1. aluminum (Al) (space group No. 225), Ar randomly substituted for Al, 5.8 per 100 lattice sites: r²SCAN on PBEsol geometries (remark: the lattice partly rebuilt itself on relaxing; a cell changed shape, which a film might not allow) approx. Al share of PDOS(EF) 98 %, approx. Ar share of PDOS(EF) 2 %
2. β-Ga2O3 (C2/m) with Lu on 4.17% of the Ga sites (1.6×10²¹ cm⁻³), periodic array of neutral dopants, site beside 6 O, at the undoped r2SCAN lattice, site symmetry m, no spin-orbit coupling: LAK on r²SCAN geometries (remark: not checked against measurements) VBM shift upon doping, with host-core alignment -0.022 eV, fraction of spectral weight preserved at the valence band edge 97 %, Lu character at the top of the valence band 0.2 %, conduction-band shift ΔEc relative to the undoped crystal, aligned at the host cores 0.135 eV, fraction of spectral weight preserved at the conduction band edge 96 %, Lu share of the CB edge 1.1 %
3. amorphous indium gallium zinc oxide with an atomic ratio of In:Ga:Zn = 1:1:4, O atom (bonded to 1 Ga and 2 Zn; 2.65 Å from the defect) at an O vacancy holding one H (charge +1; as H on metal; the missing O was bonded to 2 In and 2 Zn; nearest metals In at 1.9 Å, Zn at 2.0 Å, Zn at 2.2 Å, In at 3.0 Å and Ga at 3.0 Å): LAK on r²SCAN geometries (remark: such values missed their lab check; a learned potential made the glass) ¹⁷O QCC (C_Q) 4.02 MHz
4. bare Ge(001)-2×1 surface, neutral S atom on Ge's site, 1.28 nm² cell: r²SCAN+rVV10 (remark: this method missed its lab check; includes a rearrangement of the surface; may include the trapping of the dopant's carrier) E_seg, 9th → 4th layer, under a dimer row (negative if favorable) -1.38 eV